DFT results

RPBE predicts that W diffusion along the coincidence interface of Ru(0001) with Al-terminated α-Al2O3(0001) (periodic interface cell with 3:1 surface cells, 30° between the lattices, Al2O3 strain -1.6% × -1.6%) (remark: the same calculation in r2SCAN missed its lab check; an idealized interface; not relaxed in its magnetic state; the cell's two interfaces act on each other across the thin layer) has a substitutional tungsten–ruthenium vacancy pair energy relative to the most stable tungsten state there of 0.79 eV.